At the r²SCAN+rVV10 level, a free-standing 2D crystal of GeIn2Te4 (R-3m) (2 layers) shows a density of states within about 0.2 eV of the Fermi level of 0.199 states/eV per atom.